We ran r²SCAN on chalcopyrite AgInS2 (temperature: 600, doping: 18) and found that its conductivity mass with 10¹⁸ electrons per cm³ at 600 K is 0.17 mₑ, its complexity factor with 10¹⁸ electrons per cm³ at 600 K is 0.80, its peak power factor with electrons at 600 K for 10 fs along the best axis is 4.2 μW/(cm K²), its conductivity mass with 10¹⁸ holes per cm³ at 600 K is 1.18 mₑ, its complexity factor with 10¹⁸ holes per cm³ at 600 K is 2.0 and its peak power factor with holes at 600 K for 10 fs along the best axis is 33.5 μW/(cm K²).